Calculated properties

- monoclinic hafnium(IV) oxide (space group P2₁/c, monoclinic), (Hᵢ + Al_{Hf}) complex, charge +1, spin 1/2, about C1 symmetry, nucleus: Hf with 7 O at 2.02 to 2.25 Å, 2.2 Å from the atom with the most spin: DD-PBE0 on HSE06 geometries (remark: a lower, rearranged state exists) spin density integrated over the atom's Voronoi cell -0.007 electrons
- beta-trisilicon tetranitride, (V_{N} + Ge_{Si}) complex, charge 0, spin 1/2, on the N site with 3 Si at a mean 1.73 Å, about Cs symmetry, nucleus: Si with 3 N at 1.71 to 1.73 Å, 3.25 Å from the atom with the most spin: DD-PBE0 on HSE06 geometries spin density integrated over the atom's Voronoi cell 0.236 electrons
- diamond cubic elemental silicon (space group Fd3̄m, cubic), (Zn_{Si} + Ge_{Si}) complex, charge +1, spin 3/2, about C3v symmetry, nucleus: Si with 3 Si at 2.35 to 2.36 Å and 1 Ge at 2.39 Å, 3.95 Å from the atom with the most spin, mean of 3 alike: PBEsol on HSE06 geometries (remark: the ground state is unsure; probably depends on the cell's size; sensitive to the k-mesh) spin density integrated over the atom's Voronoi cell 0.041 electrons
- sinoite (disilicon dinitride oxide), N_{O}, charge 0, spin 1/2, about Cs symmetry, nucleus: Si with 1 O at 1.62 Å and 3 N at 1.72 Å, 4.17 Å from the atom with the most spin, mean of 2 alike: DD-PBE0 on HSE06 geometries spin density integrated over the atom's Voronoi cell 0.003 electrons
- C-type yttrium sesquioxide, (V_{O} + V_{O}) complex, charge -1, spin 1/2, about C2 symmetry, nucleus: Y with 4 O at 2.31 to 2.34 Å, with the most spin: DD-PBE0 on HSE06 geometries spin density integrated over the atom's Voronoi cell 0.325 electrons
- alpha-quartz silicon(IV) oxide, Ir_{Si}, charge -3, spin 1, about C1 symmetry, nucleus: Si with 3 O at 1.66 to 1.68 Å and 1 Ir at 2.23 Å, 2.23 Å from the atom with the most spin: r2SCAN on HSE06 geometries (remark: the ground state is unsure) spin density integrated over the atom's Voronoi cell -0.008 electrons
- zinc-blende GaAs (space group F-43m), P on Ga's site, charge +1, spin 1/2, about C3v symmetry, nucleus: As with 4 Ga at 2.45 Å, 7.99 Å from the atom with the most spin, mean of 6 alike: DD-PBE0 on HSE06 geometries spin density integrated over the atom's Voronoi cell 0.003 electrons
- alpha-aluminum(III) oxide (space group R3̄c, rhombohedral), Sb_{Al}, charge +1, spin 1/2, about C3 symmetry, nucleus: O with 4 Al at 1.84 to 2.00 Å, 4.2 Å from the atom with the most spin, mean of 3 alike: r2SCAN on HSE06 geometries (remark: this charge is never the stable one) spin density integrated over the atom's Voronoi cell 0.008 electrons
- monoclinic gallium sesquioxide, Nᵢ, charge +1, spin 1, about Cs symmetry, nucleus: Ga with 4 O at 1.83 to 1.86 Å, 3.08 Å from the atom with the most spin: r2SCAN on HSE06 geometries spin density integrated over the atom's Voronoi cell 0.001 electrons
- anatase titanium(IV) oxide, Fe_{Ti}, charge -1, spin 5/2, about D2d symmetry, nucleus: Ti with 6 O at 1.90 to 2.00 Å, 3.03 Å from the atom with the most spin, mean of 4 alike: DFT-HSE06 spin density integrated over the atom's Voronoi cell 0.004 electrons, PAW-sphere p spin population of the atom 0.001 electrons, d contribution to the site's PAW-sphere spin magnetisation 0.003 electrons
- 4H-carborundum (space group P6₃mc, hexagonal), Niᵢ, 4H polytype, charge +1, spin 1/2, about Cs symmetry, nucleus: Ni with 4 C at 1.90 to 2.07 Å and 6 Si at 2.22 to 2.37 Å, part of the defect and with the most spin: r2SCAN on HSE06 geometries spin density integrated over the atom's Voronoi cell 0.443 electrons
- 3C-gallium monophosphide, (V_{P} + V_{Ga}) complex, charge -3, spin 1/2, about Cs symmetry, nucleus: Ga with 4 P at 2.35 to 2.37 Å, 3.95 Å from the atom with the most spin, mean of 2 alike: PBEsol on HSE06 geometries spin density integrated over the atom's Voronoi cell 0.026 electrons
- bixbyite diindium trioxide (space group Ia3̄, cubic), (Si_{In} + N_{O}) complex, charge +3, spin 1/2, on the In site with 6 O at a mean 2.19 Å, about C1 symmetry, nucleus: Si with 4 O at 1.73 to 1.82 Å and 1 N at 1.79 Å, part of the defect, 1.79 Å from the atom with the most spin: DFT-HSE06 spin density integrated over the atom's Voronoi cell 0.000 electrons, s contribution to the site's PAW-sphere spin magnetisation -0.004 electrons, PAW-sphere p spin population of the atom -0.006 electrons, d contribution to the site's PAW-sphere spin magnetisation 0.003 electrons
- rutile SnO2 (space group P42/mnm), Fe on Sn's site, charge 0, spin 2, about D2h symmetry, nucleus: Sn with 6 O at 2.05 to 2.12 Å, 3.7 Å from the atom with the most spin, mean of 4 alike: r2SCAN on HSE06 geometries spin density integrated over the atom's Voronoi cell 0.002 electrons
- wurtzite AlN (space group P63mc), vacancy of Al next to interstitial H, charge +1, spin 3/2, about Cs symmetry, nucleus: Al with 4 N at 1.87 to 1.88 Å, 1.88 Å from the atom with the most spin, mean of 2 alike, the lower in isotropic coupling's size of 2 such: r2SCAN on HSE06 geometries (remark: a state with opposed spins is lower; the ground state is unsure) spin density integrated over the atom's Voronoi cell -0.002 electrons
- indium gallium zinc oxide (space group P2/m, monoclinic), (V_{O} + N_{O}) complex, Ga and Zn ordered in rows, charge 0, spin 1/2, on the O site with 2 Ga and 2 Zn at a mean 1.99 Å and the O site with 2 Ga and 2 Zn at a mean 2.03 Å, about C1 symmetry, nucleus: In with 6 O at 2.14 to 2.22 Å, 3.6 Å from the atom with the most spin: DFT-HSE06 (remark: this charge is never the stable one) spin density integrated over the atom's Voronoi cell 0.004 electrons, s contribution to the site's PAW-sphere spin magnetisation 0.002 electrons, PAW-sphere p spin population of the atom 0.001 electrons, d contribution to the site's PAW-sphere spin magnetisation 0.001 electrons
- hafnium(IV) silicate (space group I4₁/amd, tetragonal), N_{O}, charge 0, spin 1/2, about Cs symmetry, nucleus: Hf with 7 O at 2.10 to 2.29 Å and 1 N at 2.16 Å, 2.16 Å from the atom with the most spin: PBEsol on HSE06 geometries spin density integrated over the atom's Voronoi cell -0.002 electrons
- baddeleyite (zirconium(IV) oxide), Fe_{Zr}, charge +2, spin 3, about C1 symmetry, nucleus: Fe with 6 O at 1.80 to 2.21 Å, part of the defect and with the most spin: r2SCAN on HSE06 geometries spin density integrated over the atom's Voronoi cell 3.421 electrons